First-principles data

crystal, space group, functional, result
Ba2SnTaO6, I4/m, r²SCAN, unscreened Drude plasma frequency ħω_p 2.82 eV; position of the lowest plasmon resonance 1.24 eV; interband transition threshold 3.78 eV; width of the transparent region above the plasmon frequency 2.54 eV; solar absorptance of an opaque sample 75 %; T_lum (film thickness 10 nm) 96 %
PtRhTe4, P2/m, r2SCAN+rVV10, unscreened Drude plasma frequency ħω_p 4.41 eV; smallest principal Drude plasma energy ħω_p 3.53 eV; position of the lowest plasmon resonance 18.96 eV; quasi-static Q_LSPR (−ε_1/ε_2) at 633 nm 0.00; solar absorptance of an opaque sample 41 %; T_lum (film thickness 10 nm) 18 %
Sr3Rh4Ga2, C2/m, r²SCAN, unscreened Drude plasma frequency ħω_p 3.04 eV; smallest principal Drude plasma energy ħω_p 2.03 eV; position of the lowest plasmon resonance 11.08 eV; quasi-static Q_LSPR (−ε_1/ε_2) at 633 nm 0.04; solar absorptance of an opaque sample 46 %; T_lum (film thickness 10 nm) 31 %
Ti2NbMn, P4/mmm, r²SCAN, unscreened Drude plasma frequency ħω_p 5.01 eV; smallest principal Drude plasma energy ħω_p 3.73 eV; position of the lowest plasmon resonance 10.18 eV; solar absorptance of an opaque sample 39 %; T_lum (film thickness 10 nm) 15 %; spectral width of the indefinite-permittivity range 0.00 eV
RhPd2Be3, P4/mmm, r²SCAN, unscreened Drude plasma frequency ħω_p 5.94 eV; smallest principal Drude plasma energy ħω_p 5.82 eV; position of the lowest plasmon resonance 16.14 eV; quasi-static Q_LSPR (−ε_1/ε_2) at 633 nm 0.10; solar absorptance of an opaque sample 40 %; T_lum (film thickness 10 nm) 24 %
La2Pt4Zn3Al, P-4m2, r²SCAN, unscreened Drude plasma frequency ħω_p 4.23 eV; smallest principal Drude plasma energy ħω_p 3.51 eV; position of the lowest plasmon resonance 12.10 eV; quasi-static Q_LSPR (−ε_1/ε_2) at 633 nm 0.49; solar absorptance of an opaque sample 37 %; T_lum (film thickness 10 nm) 36 %
Ti5P2Te4, R-3m, r2SCAN+rVV10, unscreened Drude plasma frequency ħω_p 1.83 eV; smallest principal Drude plasma energy ħω_p 1.04 eV; position of the lowest plasmon resonance 18.71 eV; solar absorptance of an opaque sample 47 %; T_lum (film thickness 10 nm) 28 %; spectral width of the indefinite-permittivity range 0.00 eV
Sn4Se3S2, C2/m, r2SCAN+rVV10, unscreened Drude plasma frequency ħω_p 2.66 eV; smallest principal Drude plasma energy ħω_p 2.18 eV; position of the lowest plasmon resonance 1.24 eV; width of the transparent region above the plasmon frequency 0.00 eV; solar absorptance of an opaque sample 55 %; T_lum (film thickness 10 nm) 27 %
Ba3Nb2O7, Cmmm, r2SCAN+rVV10, unscreened Drude plasma frequency ħω_p 3.29 eV; smallest principal Drude plasma energy ħω_p 0.37 eV; position of the lowest plasmon resonance 2.17 eV; width of the transparent region above the plasmon frequency 2.03 eV; quasi-static Q_LSPR (−ε_1/ε_2) at 633 nm 0.45; solar absorptance of an opaque sample 55 %
ThNiAl4Si2, P4/mmm, r²SCAN, unscreened Drude plasma frequency ħω_p 4.64 eV; smallest principal Drude plasma energy ħω_p 4.12 eV; position of the lowest plasmon resonance 15.80 eV; solar absorptance of an opaque sample 39 %; T_lum (film thickness 10 nm) 17 %; spectral width of the indefinite-permittivity range 0.00 eV
Mn6AlGe, P4/mmm, r²SCAN, unscreened Drude plasma frequency ħω_p 2.84 eV; position of the lowest plasmon resonance 16.89 eV; solar absorptance of an opaque sample 45 %; T_lum (film thickness 10 nm) 26 %; spectral width of the indefinite-permittivity range 0.00 eV; avg. Im ε_inter for λ from 800 to 2500 nm 36
ScZrGa4, Imm2, r²SCAN, unscreened Drude plasma frequency ħω_p 3.71 eV; smallest principal Drude plasma energy ħω_p 2.90 eV; position of the lowest plasmon resonance 14.97 eV; solar absorptance of an opaque sample 44 %; T_lum (film thickness 10 nm) 20 %; spectral width of the indefinite-permittivity range 0.00 eV